Calculations on the neutral point defect v_P (next to 4 In) in AsGaIn3P3 [P3m1, trigonal] (32-atom supercell) with WC yield a calculated occupied-unoccupied gap of 0.000 eV.